Relaxed structures from a DFT study of the reaction SiHCl3* → SiCl3* + H* on Si-terminated C54-TiSi2(111) precovered with 5.9 I per nm²

They can include metastable forms and reference structures, such as a clean host or a free molecule. Learned potentials proposed many of the starting structures, and made any amorphous part.

A slab (I8Si48Ti24), relaxed in rev-vdW-DF2 with the first 30 atoms held:
80
Lattice="11.8869 0 0 -3.2621 11.4608 0 0 0 25" pbc="T T F"
Si 0.07 2.651 6
Si 6.014 2.651 6
Si 2.945 6.471 6
Si 8.889 6.471 6
Si -0.123 10.292 6
Si 5.82 10.292 6
Si 3.042 1.896 6.934
Si 8.986 1.896 6.934
Si -0.026 5.716 6.934
Si 5.917 5.716 6.934
Si 2.849 9.536 6.934
Si 8.792 9.536 6.934
Ti 5.072 0.384 7.256
Ti 11.016 0.384 7.256
Ti 2.004 4.204 7.256
Ti 7.947 4.204 7.256
Ti -1.065 8.024 7.256
Ti 4.879 8.024 7.256
Ti -0.968 3.448 8.19
Ti 4.975 3.448 8.19
Ti 1.907 7.269 8.19
Ti 7.85 7.269 8.19
Ti -1.162 11.089 8.19
Ti 4.782 11.089 8.19
Si 1.062 1.936 8.512
Si 7.005 1.936 8.512
Si 3.937 5.757 8.512
Si 9.88 5.757 8.512
Si 0.868 9.577 8.512
Si 6.812 9.577 8.512
Si 3.973 1.216 9.446
Si 0.896 5.028 9.43
Si 6.868 5.034 9.437
Si 3.777 8.839 9.415
Si 9.927 1.23 9.453
Si -2.157 8.85 9.454
Si 2.889 3.472 9.717
Si 8.867 3.466 9.709
Si -0.145 7.271 9.688
Si 5.752 7.268 9.717
Si 2.718 11.083 9.717
Si 8.648 11.142 9.732
Si 5.943 2.722 10.496
Si 8.762 6.507 10.52
Si 5.71 10.362 10.52
Si 2.857 6.452 10.63
Si -0.155 10.383 10.575
Si 0.012 2.695 10.683
Ti -1.124 4.99 11.046
Ti 2.02 1.154 11.139
Ti 7.908 1.157 11.083
Ti 4.916 4.959 11.078
Ti 1.816 8.76 11.063
Ti 7.722 8.806 11.141
Ti 7.842 4.229 11.93
Ti -1.167 8.026 11.862
Ti 5.029 0.355 11.988
Ti 10.944 0.436 12.04
Ti 1.928 4.249 11.975
Ti 4.729 7.946 11.983
Si -2.197 10.269 12.031
Si 9.844 2.703 12.146
Si 0.746 6.468 12.134
Si 3.913 2.667 12.191
Si 3.719 10.282 12.153
Si 6.739 6.49 12.283
Si 6.281 2.411 12.836
Si 9.111 6.383 12.879
Si 0.251 9.878 12.897
Si 6.033 10.002 12.871
Si 2.753 6.895 13.234
Si -0.126 3.447 13.275
I 1.124 0.624 14.052
I 3.249 3.822 14.554
I 5.837 7.354 14.721
I 7.417 3.619 14.827
I 1.467 11.273 14.838
I 9.435 0.066 14.938
I 2.01 7.375 15.64
I -0.695 4.031 15.685
